Calculations on LaPbAlTiO6 (F-43m) with DFT (PBEsol) yield a volume of 11.4 Å³/atom.
Calculations on ScTaH2 (Pmmm) (-1.5% biaxial strain parallel to (001)) with DFT (PBEsol) yield a volume of 11.0 Å³/atom.